[hybrid DFT (HSE06)] zincite (zinc oxide), Ag_Zn-S_O pair, charge 0, spin 1/2, about C3v symmetry, nucleus: Zn with 4 O at 1.95 to 2.01 Å, 2.95 Å from the atom with the most spin, mean of 3 alike (remark: the isotropic part lacks core polarization): isotropic hyperfine coupling constant of ⁶⁷Zn = -3.38 MHz, axial component (A∥ − A_iso)/2 of the ⁶⁷Zn hyperfine tensor = 0.24 MHz